Calculated properties

r2SCAN meta-GGA run on amorphous In-Zn mixed oxide with a molar In-to-Zn ratio of 5:1, O atom (bonded to 4 In; 3.55 Å from the defect) at interstitial H (charge +1; as a hydroxyl; nearest metals In at 2.6 Å, In at 2.7 Å, In at 2.7 Å, In at 2.8 Å and In at 2.8 Å) (remark: such values missed their lab check; a learned potential made the glass) finished: ¹⁷O quadrupolar coupling constant C_Q = 1.43 MHz, quadrupolar asymmetry parameter ηQ = 0.54
r2SCAN with semicore states run on In2O3 in the amorphous phase, O atom (bonded to 4 In at 2.14 to 2.32 Å), defect-free, quenched sample 7 (remark: such values missed their lab check; a learned potential made the glass) finished: ¹⁷O quadrupolar coupling constant C_Q = 2.36 MHz
HSE06 on r2SCAN geometries run on a-InGaZnO (In:Ga:Zn = 10:1:1), O atom (bonded to 2 In, 1 Ga and 1 Zn; to 3 In and 1 Ga without the defect; 4.00 Å from the defect) at interstitial H (charge +1; as a hydroxyl; nearest metals Zn at 2.5 Å, In at 2.7 Å, In at 2.8 Å, In at 2.8 Å and In at 3.4 Å) (remark: such values missed their lab check; a learned potential made the glass) finished: ¹⁷O quadrupolar coupling constant C_Q = 3.20 MHz
r2SCAN meta-GGA run on amorphous Ga-Zn mixed oxide with a molar Ga-to-Zn ratio of 5:1, O atom (bonded to 3 Ga; 2.82 Å from the defect) at interstitial H (charge -1; as H on metal; nearest metals Ga at 1.6 Å, Zn at 2.2 Å, Zn at 2.8 Å, Ga at 2.9 Å and Ga at 3.0 Å) (remark: such values missed their lab check; a learned potential made the glass; usually not the lowest form at this charge) finished: ¹⁷O quadrupolar coupling constant C_Q = 5.80 MHz, quadrupolar asymmetry parameter ηQ = 0.10
r2SCAN with semicore states run on amorphous In-Ga-Zn oxide (In:Ga:Zn = 2:1:1), O atom (bonded to 1 In, 1 Ga and 2 Zn at 1.87 to 2.22 Å), defect-free, quenched sample 8 (remark: such values missed their lab check; a learned potential made the glass; the sign means little, as η is near 1) finished: ¹⁷O quadrupolar coupling constant C_Q = -3.13 MHz
r2SCAN meta-GGA run on amorphous In-Ga mixed oxide with a molar In-to-Ga ratio of 1:1, O atom (bonded to 2 In and 1 Ga; 2.90 Å from the defect) at an O vacancy (charge 0; the missing O was bonded to 2 In and 2 Ga; nearest metals In at 2.0 Å, Ga at 2.0 Å, Ga at 2.4 Å, In at 2.9 Å and In at 3.4 Å) (remark: such values missed their lab check; a learned potential made the glass; the sign means little, as η is near 1) finished: ¹⁷O quadrupolar coupling constant C_Q = 5.24 MHz, quadrupolar asymmetry parameter ηQ = 0.90
LAK on r2SCAN geometries run on amorphous In-Zn mixed oxide with a molar In-to-Zn ratio of 1:5, O atom (bonded to 1 In and 3 Zn; 3.74 Å from the defect) at an O vacancy (charge 0; the missing O was bonded to 2 In and 2 Zn; nearest metals In at 1.7 Å, Zn at 1.9 Å, Zn at 2.1 Å, In at 2.9 Å and Zn at 3.2 Å) (remark: such values missed their lab check; a learned potential made the glass; it may ionize in a larger cell) finished: ¹⁷O quadrupolar coupling constant C_Q = 2.55 MHz
r2SCAN meta-GGA run on amorphous In-Zn mixed oxide with a molar In-to-Zn ratio of 2:1, O atom (bonded to 3 In and 1 Zn; 1.74 Å from the defect) at interstitial H (charge -1; as a hydroxyl; nearest metals In at 2.4 Å, In at 2.5 Å, In at 2.6 Å, Zn at 2.6 Å and In at 2.9 Å) (remark: such values missed their lab check; a learned potential made the glass; the structure isn't a minimum in HSE06; it may ionize in a larger cell; metals trap two of the electrons, and in HSE06 such forms are almost never as stable as charge +1; includes a lasting rearrangement of the glass) finished: ¹⁷O quadrupolar coupling constant C_Q = -2.19 MHz, quadrupolar asymmetry parameter ηQ = 0.79
LAK on r2SCAN geometries run on a-InGaZnO (In:Ga:Zn = 2:3:1), O atom (bonded to 1 In, 1 Ga and 1 Zn at 1.80 to 2.11 Å), defect-free, quenched sample 8 (remark: such values missed their lab check; a learned potential made the glass) finished: ¹⁷O quadrupolar coupling constant C_Q = 3.29 MHz
LAK on r2SCAN geometries run on a-InGaZnO (In:Ga:Zn = 1:1:4), O atom (bonded to 1 Ga and 3 Zn; 3.90 Å from the defect) at an O vacancy with one H 3.0 Å away (charge -1; as H on metal; the missing O was bonded to 1 In and 2 Zn; the metals nearest to the vacant site are In at 1.5 Å, Zn at 1.7 Å, Zn at 2.6 Å, Ga at 3.1 Å and Zn at 3.1 Å) (remark: such values missed their lab check; a learned potential made the glass; metals trap two of the electrons, and in HSE06 such forms are almost never as stable as charge +1) finished: ¹⁷O quadrupolar coupling constant C_Q = -2.33 MHz
HSE06 on r2SCAN geometries run on amorphous Ga-Zn mixed oxide with a molar Ga-to-Zn ratio of 1:1, O atom (of a hydroxyl; neighbours Ga at 1.89 Å (which has 4 O), Ga at 2.15 Å (5 O); H at 0.999 Å; 1.0 Å from the defect) at interstitial H (charge +1; as a hydroxyl; nearest metals Ga at 2.4 Å, Zn at 2.6 Å, Zn at 2.6 Å, Ga at 2.6 Å and Zn at 2.7 Å) (remark: such values missed their lab check; a learned potential made the glass) finished: ¹⁷O quadrupolar coupling constant C_Q = 6.71 MHz, quadrupolar asymmetry parameter ηQ = 0.24
LAK on r2SCAN geometries run on amorphous InGaZnO4 (cooled at 3 K/ps), O atom (bonded to 1 In, 1 Ga and 2 Zn; 2.68 Å from the defect) at an O vacancy holding one H (charge -1; as H on metal; the missing O was bonded to 3 Ga; nearest metals Ga at 1.7 Å, Ga at 2.0 Å, Ga at 2.2 Å, Ga at 3.0 Å and Zn at 3.3 Å) (remark: such values missed their lab check; a learned potential made the glass; metals trap two of the electrons, and in HSE06 such forms are almost never as stable as charge +1) finished: ¹⁷O quadrupolar coupling constant C_Q = -2.20 MHz